At the r2SCAN meta-GGA level, HfRu in contact with H-terminated diamond (100) shows a γ_int of 2.79 J m⁻².
At the r2SCAN meta-GGA level, PtGe2 in contact with GaSb (110) shows a γ_int of 0.54 J m⁻².
At the r2SCAN meta-GGA level, Sc5Sn3 in contact with AlGaAs2 (001) shows a γ_int of -0.52 J m⁻².
According to r2SCAN meta-GGA, ZrNi2Ga in contact with AlN (000-1) has a γ_int of 1.69 J m⁻².
According to r2SCAN meta-GGA, Zr2Si in contact with Si (100), with Hf segregation has a γ_int of 0.42 J m⁻².
At the r2SCAN meta-GGA level, ZrIr2 in contact with diamond (110) shows a γ_int of 4.36 J m⁻².
At the r2SCAN meta-GGA level, RhSi in contact with Si (110), with In segregation shows a γ_int of 1.18 J m⁻².
According to r2SCAN meta-GGA, ZrGe in contact with InP (110) has a γ_int of 0.57 J m⁻².